RbSr3Br7 (C2/m) | r2SCAN+rVV10 shifted to the HSE06 gap | photon energy hν at the 1 per micron onset of direct absorption: 5.45 eV | theoretical absorption onset relative to the band gap: 0.32 eV | photon energy hν at the 10 per micron onset of direct absorption: 6.26 eV | absorption coefficient at 589 nm from direct transitions: 0.00 per μm | photovoltaic efficiency limit of a 0.5 μm film from direct optical transitions: 0.0 %
N-Nb2O5 | r2SCAN shifted to the HSE06 gap | photon energy hν at the 1 per micron onset of direct absorption: 4.20 eV | theoretical absorption onset relative to the band gap: 1.15 eV | photon energy hν at the 10 per micron onset of direct absorption: 4.57 eV | absorption coefficient at 589 nm from direct transitions: 0.00 per μm | photovoltaic efficiency limit of a 0.5 μm film from direct optical transitions: 0.1 %
UB4O8 (C2/c) | r2SCAN+U shifted to the HSE06 gap | photon energy hν at the 1 per micron onset of direct absorption: 3.20 eV | theoretical absorption onset relative to the band gap: 0.36 eV | photon energy hν at the 10 per micron onset of direct absorption: 5.74 eV | absorption coefficient at 589 nm from direct transitions: 0.00 per μm | photovoltaic efficiency limit of a 0.5 μm film from direct optical transitions: 2.7 %
La2Be2SiO7 (P-42_1m) | r2SCAN shifted to the HSE06 gap | photon energy hν at the 1 per micron onset of direct absorption: 6.66 eV | theoretical absorption onset relative to the band gap: 0.09 eV | photon energy hν at the 10 per micron onset of direct absorption: 7.02 eV | absorption coefficient at 589 nm from direct transitions: 0.00 per μm | photovoltaic efficiency limit of a 0.5 μm film from direct optical transitions: 0.0 %